Simulation summary

- FeNi5Al2 (Pbam, orthorhombic): r2SCAN total magnetic moment per atom 0.51 μ_B/atom
- LaAlGe (I41md, tetragonal): r2SCAN+rVV10 bulk modulus 78 GPa